{"compound": "rutile SnO₂", "space_group": "P4₂/mnm, No. 136", "system": "manganese at the tin position, charge -1, spin 2, about C2h symmetry, nucleus: Sn with 6 O at 2.01 to 2.09 Å, 3.16 Å from the atom with the most spin, mean of 2 alike", "method": "DD-PBE0 on HSE06 geometries", "remark": "the isotropic part lacks core polarization", "¹¹⁹Sn isotropic hyperfine parameter [MHz]": -47.9, "axial component b of the tin-119 hyperfine tensor (A∥ = A_iso + 2b) [MHz]": -1.51}